Computed values

We ran HSE06 on Cl5 F1 Rb2 Ti1 (No. 107) and found that its calculated minimum vertical gap between the valence and conduction bands is 3.46 eV and its calculated electronic band gap E_g with SOC included is 3.39 eV. We ran r²SCAN on Ca2 F2 Po1 (No. 139) and found that its calculated minimum vertical gap between the valence and conduction bands is 2.49 eV and its calculated electronic band gap E_g with SOC included is 1.50 eV. When RbBiBr4 (C2/c) is calculated with HSE06, the calculated minimum vertical gap between the valence and conduction bands is 4.10 eV, the calculated electronic band gap E_g with SOC included is 2.94 eV and the calculated spin-orbit-corrected direct band-gap energy is 3.00 eV. We ran HSE06 on Cr1 Cs1 O6 Te1 (No. 149) and found that its calculated minimum vertical gap between the valence and conduction bands is 2.73 eV and its calculated electronic band gap E_g with SOC included is 2.66 eV. We ran HSE06 on Ge2 Mg1 Mn1 O6 (No. 15) and found that its calculated minimum vertical gap between the valence and conduction bands is 3.12 eV. We ran HSE06 on Co1 La2 Mn1 O6 (No. 12) and found that its calculated minimum vertical gap between the valence and conduction bands is 3.01 eV. We ran r²SCAN+rVV10 on Ba3 Br7 Tl1 (No. 63) and found that its calculated minimum vertical gap between the valence and conduction bands is 3.93 eV and its calculated electronic band gap E_g with SOC included is 3.73 eV. When Ca6N2Te3 (I4/mmm) is calculated with HSE06, the calculated minimum vertical gap between the valence and conduction bands is 2.02 eV, the calculated electronic band gap E_g with SOC included is 1.92 eV and the calculated spin-orbit-corrected direct band-gap energy is 1.92 eV. When H6 Pt1 Rb2 (No. 225) is calculated with HSE06, the calculated minimum vertical gap between the valence and conduction bands is 5.08 eV, the calculated electronic band gap E_g with SOC included is 4.94 eV and the calculated spin-orbit-corrected direct band-gap energy is 4.94 eV. We ran HSE06 on Mo1 O2 (No. 225) and found that its calculated minimum vertical gap between the valence and conduction bands is 3.59 eV. We ran HSE06 on Cl8 Re2 S1 (No. 12) and found that its calculated minimum vertical gap between the valence and conduction bands is 1.05 eV, its calculated electronic band gap E_g with SOC included is 0.72 eV and its calculated spin-orbit-corrected direct band-gap energy is 1.03 eV. We ran HSE06 on Ce1 K3 Np2 S6 (No. 12) and found that its calculated minimum vertical gap between the valence and conduction bands is 1.75 eV. We ran r²SCAN+rVV10 on ScRhCl6 (C2) and found that its calculated minimum vertical gap between the valence and conduction bands is 2.15 eV. When Br6 Cd1 Pd1 Rb1 (No. 5) is calculated with r²SCAN+rVV10, the calculated minimum vertical gap between the valence and conduction bands is 0.78 eV. We ran HSE06 on ordered K₁.₅Li₀.₅PaS₃ (No. 12) and found that its calculated minimum vertical gap between the valence and conduction bands is 2.21 eV. When C₁₄H₁₀Br₂CuN₄ (No. 14) is calculated with HSE06, the calculated minimum vertical gap between the valence and conduction bands is 2.76 eV.